Calculated properties

Q: What does DLPNO-CCSD(T)/CBS//B3LYP-D4 plus ωB97M-V/SMD solvation give for the reaction Si(SiH3)(OH)2-SiH3 + F⁻ (Si-Si cleavage, aqueous, Si cluster model) (no further explicit waters, etchant at 1 mol/L, associative path) (remark: this method missed its lab check; with so few waters the separated reactants lie too high, so the etchant seems too reactive)?
A: The relative free energy of the product complex (PC) at 25 °C, with the sum of the isolated reactants set to zero is -146.9 kJ/mol.

Task: estimate the HSE06-D3(BJ)//r2SCAN+rVV10 result for the reaction O-H* + O-TaCl4* → (O)2TaCl3* + HCl (later ligand exchange; following O-H* + TaCl5 → O-TaCl4* + HCl; the grafted Ta is bonded to one O and one OH of the surface) on InGaZnO4 (amorphous, OH coverage 6.9 nm⁻²) (1.16 nm² cell) (remark: not checked against measurements; one patch of a glass that a learned potential made).
Answer: reaction energy to the separated products 0.88 eV, reaction energy to the adsorbed products, before desorption 0.63 eV and desorption energy of the gas-phase product 0.25 eV

Task: estimate the BEEF-vdW on rev-vdW-DF2 geometries result for an ordered monolayer of the carboxylic acid C12H24O3 (R-COOH → RCOO* + ½ H2, R = 11-hydroxyundecyl) on Pt(111) (clean surface) (4.28 molecules per nm², 2 per cell) (remark: not checked against measurements).
Answer: per-molecule reaction energy ΔEr (from the uncoated surface and gaseous reactant, ΔEr < 0 favorable) -0.51 eV and work function of the bare surface 5.92 eV

Task: estimate the DD-PBE0 on HSE06 geometries result for N on Si's site next to S on Si's site in diamond cubic Si (Fd-3m) (charge 0, spin 1/2, about C3v symmetry, nucleus: Si with 1 S at 2.31 Å and 3 Si at 2.33 to 2.35 Å, with the most spin, mean of 3 alike) (remark: the cell is far too small for this state; sensitive to the k-mesh; the isotropic part lacks core polarization).
Answer: ²⁹Si Fermi contact term -15.2 MHz and anisotropic ²⁹Si hyperfine constant b (A∥ = a + 2b) -5.73 MHz